DFT results

According to an independent-particle absorption spectrum (r2SCAN, shifted to HSE06's gap), BaAlF5 (P212121) (gap: HSE06, wavelength: 589, thickness: 500) has a calculated height of the onset of absorption above the band gap of 0.16 eV, a spread of the onset of absorption between polarisations of 0.25 eV, an absorption coefficient at 589 nm of 0.00 per μm, a limiting solar efficiency of a film 500 nm thick of 0.0 %, a refractive index at 589 nm of 1.48 and a birefringence at 589 nm of 0.009. According to an independent-particle absorption spectrum (r2SCAN+rVV10, shifted to HSE06's gap), tetragonal OsCsTeO6 (P4122, no. 91) (gap: HSE06, wavelength: 589, thickness: 500) has a calculated height of the onset of absorption above the band gap of 0.08 eV, a refractive index at 589 nm of 3.09 and a birefringence at 589 nm of 0.274. According to an independent-particle absorption spectrum (r2SCAN, shifted to G0W0's gap), tetragonal ZnBaAsF (P4/nmm, no. 129) (gap: G0W0, wavelength: 808, thickness: 500) has a calculated height of the onset of absorption above the band gap of 1.56 eV, a refractive index at 808 nm of 2.72 and a birefringence at 808 nm of 0.300. At the an independent-particle absorption spectrum (r2SCAN+U, shifted to HSE06's gap) level, monoclinic Sn5Mn3Li6O16 (Pc, no. 7) (gap: HSE06, wavelength: 589, thickness: 500) shows a calculated height of the onset of absorption above the band gap of 1.15 eV, a refractive index at 589 nm of 1.92 and a birefringence at 589 nm of 0.102. According to an independent-particle absorption spectrum (r2SCAN, shifted to HSE06's gap), BiAlO3 (Cm) (gap: HSE06, wavelength: 589, thickness: 500) has a calculated height of the onset of absorption above the band gap of 0.51 eV, a spread of the onset of absorption between polarisations of 0.98 eV, an absorption coefficient at 589 nm of 0.00 per μm, a limiting solar efficiency of a film 500 nm thick of 0.5 %, a refractive index at 589 nm of 2.32 and a birefringence at 589 nm of 0.183. At the an independent-particle absorption spectrum (r2SCAN, shifted to HSE06's gap) level, rhombohedral Al5Ga3O12 (R3, no. 146) (gap: HSE06, wavelength: 589, thickness: 500) shows a calculated height of the onset of absorption above the band gap of 0.11 eV, a spread of the onset of absorption between polarisations of 0.01 eV, an absorption coefficient at 589 nm of 0.00 per μm, a limiting solar efficiency of a film 500 nm thick of 0.0 % and a Abbe number of 72.6. According to an independent-particle absorption spectrum (r2SCAN, shifted to HSE06's gap), orthorhombic TaZrN3 (Pnma, no. 62) (gap: HSE06, wavelength: 589, thickness: 500) has a calculated height of the onset of absorption above the band gap of 0.26 eV, a refractive index at 589 nm of 3.57 and a birefringence at 589 nm of 0.378. According to an independent-particle absorption spectrum (r2SCAN+rVV10, shifted to HSE06's gap), NaLuS2 (R-3m) (gap: HSE06, wavelength: 450, thickness: 500) has a calculated height of the onset of absorption above the band gap of 1.08 eV, a spread of the onset of absorption between polarisations of 0.03 eV, an absorption coefficient at 450 nm of 0.00 per μm, a limiting solar efficiency of a film 500 nm thick of 0.0 %, a refractive index at 450 nm of 2.41 and a birefringence at 450 nm of 0.163. According to an independent-particle absorption spectrum (r2SCAN+rVV10, shifted to G0W0's gap), wurtzite cadmium selenide (P63mc, no. 186) (gap: G0W0, wavelength: 589, thickness: 500) has a calculated height of the onset of absorption above the band gap of 0.03 eV, a refractive index at 589 nm of 2.68 and a birefringence at 589 nm of 0.033. Measurements on it find a refractive index of 2.6 and a size of the birefringence of 0.019 (single crystal, positive (ne > no)). At the an independent-particle absorption spectrum (r2SCAN+rVV10, shifted to HSE06's gap) level, orthorhombic arsenic trioxide (As2O3) (Fdd2, no. 43) (gap: HSE06, wavelength: 589, thickness: 500) shows a calculated height of the onset of absorption above the band gap of 0.16 eV, a spread of the onset of absorption between polarisations of 0.12 eV, an absorption coefficient at 589 nm of 0.00 per μm, a limiting solar efficiency of a film 500 nm thick of 0.0 %, a refractive index at 589 nm of 1.99 and a birefringence at 589 nm of 0.096. Measurements on As2O3 (claudetite) find a refractive index of 1.92 (biaxial crystal). Measurements on As2O3 (claudetite, P21/c) find a size of the birefringence of 0.14 (greatest minus least index). At the an independent-particle absorption spectrum (r2SCAN, shifted to HSE06's gap) level, hexagonal CuCsSe (P63/mmc, no. 194) (gap: HSE06, wavelength: 589, thickness: 500) shows a calculated height of the onset of absorption above the band gap of 0.01 eV, a spread of the onset of absorption between polarisations of 1.77 eV, an absorption coefficient at 589 nm of 5.23 per μm, a limiting solar efficiency of a film 500 nm thick of 31.4 %, a refractive index at 589 nm of 2.59 and a birefringence at 589 nm of 0.518. At the an independent-particle absorption spectrum (r2SCAN, shifted to HSE06's gap) level, monoclinic AlLiSeBr2 (Cc, no. 9) (gap: HSE06, wavelength: 589, thickness: 500) shows a calculated height of the onset of absorption above the band gap of 0.18 eV, a spread of the onset of absorption between polarisations of 0.39 eV, an absorption coefficient at 589 nm of 0.00 per μm, a limiting solar efficiency of a film 500 nm thick of 0.0 %, a refractive index at 589 nm of 1.94 and a birefringence at 589 nm of 0.081. At the an independent-particle absorption spectrum (r2SCAN+U, shifted to HSE06's gap) level, tetragonal lithium cobalt silicate (Li2CoSiO4) (I-42m, no. 121) (gap: HSE06, wavelength: 589, thickness: 500) shows a calculated height of the onset of absorption above the band gap of 0.17 eV, a spread of the onset of absorption between polarisations of 0.50 eV, an absorption coefficient at 589 nm of 0.00 per μm, a limiting solar efficiency of a film 500 nm thick of 0.0 %, a refractive index at 589 nm of 1.72 and a birefringence at 589 nm of 0.037. According to an independent-particle absorption spectrum (r2SCAN, shifted to HSE06's gap), monoclinic LiKP2O6 (C2, no. 5) (gap: HSE06, wavelength: 589, thickness: 500) has a calculated height of the onset of absorption above the band gap of 0.63 eV, a refractive index at 589 nm of 1.54 and a birefringence at 589 nm of 0.026. According to an independent-particle absorption spectrum (r2SCAN+rVV10, shifted to HSE06's gap), InAgRb2Cl6 double perovskite (Fm-3m, no. 225) (gap: HSE06, wavelength: 589, thickness: 500) has a calculated height of the onset of absorption above the band gap of 0.74 eV, a spread of the onset of absorption between polarisations of 0.00 eV, an absorption coefficient at 589 nm of 0.00 per μm, a limiting solar efficiency of a film 500 nm thick of 5.4 %, a refractive index at 589 nm of 1.87 and a birefringence at 589 nm of 0.000. At the an independent-particle absorption spectrum (r2SCAN+rVV10, shifted to HSE06's gap) level, RbBr3 (I4/mcm) (gap: HSE06, wavelength: 589, thickness: 500) shows a calculated height of the onset of absorption above the band gap of 0.00 eV, a spread of the onset of absorption between polarisations of 2.07 eV, an absorption coefficient at 589 nm of 0.00 per μm, a limiting solar efficiency of a film 500 nm thick of 4.9 %, a refractive index at 589 nm of 2.60 and a birefringence at 589 nm of 1.338. At the an independent-particle absorption spectrum (r2SCAN, shifted to HSE06's gap) level, monoclinic CaPtC2N2 (C2/m, no. 12) (gap: HSE06, wavelength: 589, thickness: 500) shows a calculated height of the onset of absorption above the band gap of 0.02 eV, a spread of the onset of absorption between polarisations of 0.97 eV, an absorption coefficient at 589 nm of 18.82 per μm, a limiting solar efficiency of a film 500 nm thick of 32.3 %, a refractive index at 589 nm of 2.44 and a birefringence at 589 nm of 0.638. At the an independent-particle absorption spectrum (r2SCAN+rVV10, shifted to HSE06's gap) level, triclinic K5As2O4N9 (P1, no. 1) (gap: HSE06, wavelength: 589, thickness: 500) shows a calculated height of the onset of absorption above the band gap of 0.07 eV, a spread of the onset of absorption between polarisations of 0.11 eV, an absorption coefficient at 589 nm of 0.00 per μm, a limiting solar efficiency of a film 500 nm thick of 0.0 %, a refractive index at 589 nm of 1.78 and a birefringence at 589 nm of 0.541. According to an independent-particle absorption spectrum (r2SCAN, shifted to HSE06's gap), orthorhombic CuYBaS3 (Cmcm, no. 63) (gap: HSE06, wavelength: 589, thickness: 500) has a calculated height of the onset of absorption above the band gap of 0.64 eV, a spread of the onset of absorption between polarisations of 0.47 eV, an absorption coefficient at 589 nm of 0.00 per μm, a limiting solar efficiency of a film 500 nm thick of 5.8 %, a refractive index at 589 nm of 2.54 and a birefringence at 589 nm of 0.084. At the an independent-particle absorption spectrum (r2SCAN+rVV10, shifted to HSE06's gap) level, mixed-valence perovskite AuCsI3 (gap: HSE06, wavelength: 589, thickness: 500) shows a calculated height of the onset of absorption above the band gap of 0.03 eV, a spread of the onset of absorption between polarisations of 0.57 eV, a limiting solar efficiency of a film 500 nm thick of 24.3 % and a birefringence at 589 nm of 1.470. At the an independent-particle absorption spectrum (r2SCAN, shifted to HSE06's gap) level, anti-K2NiF4-type Ca4As2O (gap: HSE06, wavelength: 589, thickness: 500) shows a calculated height of the onset of absorption above the band gap of 0.26 eV, a refractive index at 589 nm of 2.97 and a birefringence at 589 nm of 0.259. According to an independent-particle absorption spectrum (r2SCAN, shifted to HSE06's gap), Na2MgF4 (Pbam) (gap: HSE06, wavelength: 589, thickness: 500) has a calculated height of the onset of absorption above the band gap of 0.09 eV, a spread of the onset of absorption between polarisations of 0.15 eV, an absorption coefficient at 589 nm of 0.00 per μm, a limiting solar efficiency of a film 500 nm thick of 0.0 %, a refractive index at 589 nm of 1.35 and a birefringence at 589 nm of 0.005. At the an independent-particle absorption spectrum (r2SCAN+rVV10, shifted to HSE06's gap) level, orthorhombic titanium nitride bromide (TiNBr) (Pca21, no. 29) (gap: HSE06, wavelength: 589, thickness: 500) shows a calculated height of the onset of absorption above the band gap of 0.24 eV, a spread of the onset of absorption between polarisations of 0.25 eV, an absorption coefficient at 589 nm of 0.00 per μm, a limiting solar efficiency of a film 500 nm thick of 4.2 %, a refractive index at 589 nm of 2.37 and a birefringence at 589 nm of 0.172. At the an independent-particle absorption spectrum (r2SCAN, shifted to HSE06's gap) level, tetragonal Eu4CaBr4F6 (I4/mmm, no. 139) (gap: HSE06, wavelength: 589, thickness: 500) shows a calculated height of the onset of absorption above the band gap of 0.10 eV, a spread of the onset of absorption between polarisations of 0.58 eV, an absorption coefficient at 589 nm of 0.00 per μm, a limiting solar efficiency of a film 500 nm thick of 1.7 %, a refractive index at 589 nm of 1.83 and a birefringence at 589 nm of 0.065.